compound, space group, theory, remark, top optical phonon [cm-1]
ZrNi3B, Pm-3m, MACE-MPA-0 (machine-learned potential), without LO-TO splitting, 607
PbC2O4 (lead(II) oxalate), "C2/c, monoclinic", r2SCAN+rVV10, without LO-TO splitting, 1613
I4RbSTa, "C2, monoclinic", PET-OMat-S+D3(BJ) (machine-learned potential), without LO-TO splitting, 452
calcium cadmium zinc telluride CaCd2Zn2Te5, "R3m, rhombohedral", r2SCAN, without LO-TO splitting, 232